{"compound": "Al4AsSb3", "space_group": "P-4m2", "system": "-1% uniaxial strain parallel to [100]", "method": "DFT-HSE06", "theoretical band-gap energy [eV]": 1.51}
{"compound": "Zr3TiO8", "space_group": "P-43m", "system": "+0.8% equibiaxial strain in (001)", "method": "DFT-PBEsol", "volume per atom [Å3/atom]": 10.9}
{"compound": "CsRbMg2P2", "space_group": "P4mm", "method": "vdW-DF3-opt1", "remark": "without LO-TO splitting", "top zone-centre optical mode [cm-1]": 332}
{"compound": "Ta2NbAsP2", "space_group": "Amm2", "system": "-1% uniaxial strain parallel to [001]", "method": "LAK", "electronic density of states near the Fermi level (within about 0.2 eV) [states/eV per atom]": 0.150}
{"compound": "ZrPd3Si2", "space_group": "P6/mmm", "method": "PET-OMat-S (machine-learned potential)", "elastic stiffness constant C44 [GPa]": 48.10, "ν_VRH": 0.391, "polycrystalline longitudinal sound velocity [km s⁻¹]": 5.005, "transverse wave speed cT in a polycrystalline solid [km s⁻¹]": 2.121, "Debye characteristic temperature from elastic data [K]": 281.5}
{"compound": "InGaAsP", "space_group": "Cc", "method": "DFT (LDA)", "E_f [eV atom⁻¹]": -0.28}
{"compound": "PtAu5", "space_group": "Cmmm", "method": "DFT-HSE06", "E_f [eV atom⁻¹]": 0.00}
{"compound": "ZnCdHgSe2Te", "space_group": "Cm", "method": "DFT-PBEsol", "E_f [eV atom⁻¹]": -0.40}
{"compound": "Zn2GeSiN4", "space_group": "I-4", "method": "EV93", "remark": "doubtful", "directional harmonic mean hole mass ⟨1/mh*⟩⁻¹ [m_e]": 1.350}
{"compound": "Cs2S2O5", "space_group": "P1", "method": "SevenNet-l3i5 (machine-learned potential)", "E_f [eV atom⁻¹]": -1.56, "experiment": "Cs2S2O5 (phase not stated): formation enthalpy -1521 kJ/mol (298 K)"}
{"compound": "In3Ga2AlSb6", "space_group": "Pmm2", "method": "DFT-r2SCAN", "remark": "without LO-TO splitting", "top zone-centre optical mode [cm-1]": 316}
{"compound": "Ba4PtPd", "space_group": "C2/m", "method": "HISS", "theoretical band-gap energy [eV]": 0.00}
{"compound": "MgCu2SnSe4", "space_group": "I-4", "system": "+4.5% shear deformation between [110] and [001]", "method": "DFT-PBEsol", "remark": "without LO-TO splitting", "top zone-centre optical mode [cm-1]": 281}
{"compound": "AgCuIn2Se4", "space_group": "I-4", "system": "+3% shear deformation between [001] and [100]", "method": "PET-OMAD-S (machine-learned potential)", "remark": "without LO-TO splitting", "top zone-centre optical mode [cm-1]": 206}
{"compound": "Cu2TeBr6", "space_group": "R-3", "method": "vdW-DF2", "E_f [eV atom⁻¹]": -0.60}
{"compound": "SrCu2", "space_group": "I4_1/amd", "method": "DFT-HSE06", "electronic density of states near the Fermi level (within about 0.2 eV) [states/eV per atom]": 0.353}